the Zn4RhZr5(110) surface in P4/mmm (9.4 Å slab) was studied in BEEF-vdW, where its WF equals 4.16 eV.
the Ga2Ba3(110) surface in C2/c (18.4 Å slab) was studied in PBEsol, where its WF equals 2.32 eV.
The (100) surface of Rh2Pt in Pnma (5.4 Å film) was studied in HSE06, where its WF equals 5.02 eV.
Within mBEEF, the (010) surface of Ca2LaIr in Pnma (14.4 Å film) is found to have a WF of 2.69 eV.
Within HSE12s, a (110)-cut slab of CuAg3 (≈8-Å-thick layer, film plane {100} in the underlying cubic frame, outermost Ag exchanged for Cd) (remark: doubtful: the k-mesh, or the interpolation on it, may be too coarse) is found to have a WF of 4.04 eV.
Within r2SCAN, the Ag2RuV(101) surface in P4/nmm (8.6 Å slab) is found to have a WF of 4.31 eV.
the IrSbAs(001) surface in P21/c (8.8 Å slab) was studied in HSEsol, where its WF equals 4.86 eV.
Within r2SCAN+SOC, the (11-20) surface of SrZn2In in R3m (4.4 Å film) is found to have a WF of 3.67 eV.